{"formula": "ordered Mg0.5Zn0.5Se", "sg": "P-4m2, No. 115", "case": "Sr-for-Zn substitution, an ordered alloy", "xc": "HSE06", "d_min(Sr–Se), q = 0 [Å]": 2.86, "displacement of Sr from the lattice site in charge state 0 [Å]": 0.01}